Simulation summary

Al6 Y2 Zr1 (P6/mmm) / MS0 / calculated band gap 0.0 eV
Ag2 Cd1 S3 Se1 Si1 (Cm) / DFT (PBEsol) / volume 22 Å³/atom
In3Ga5Sb8 (P3m1) / r2SCAN+D3(BJ) / formation energy -0.2 eV/atom
Be1 Cd1 Mg2 Te4 (P-42m) / DFT (r2SCAN) / mean electronic relative permittivity 6.056 / long-wavelength refractive index (mean over directions) 2.461 / birefringence (extraordinary less ordinary index) -0.043
Mo1 Se6 Sn1 Ta1 (P3m1) / optB88-vdW / calculated band gap 0.0 eV
Sb1 Ti3 (Cmcm) / DFT (r2SCAN) / density 6.272 g/cm³ / mean distance to the nearest neighbour 2.762 Å / lattice constant a 5.640 Å / lattice constant b 10.51 Å / lattice constant c 4.743 Å / mean distance from the Sb site to its 12 nearest neighbours 2.931 Å
Tl3Ga3SeS2Te3 (P1), at 3 GPa / rVV10 (remark: without LO-TO splitting) / highest zone-center phonon frequency 300 cm-1
B1 Ga1 N1 P1 (Pmc21) / DFT (PBEsol) / bulk modulus 166 GPa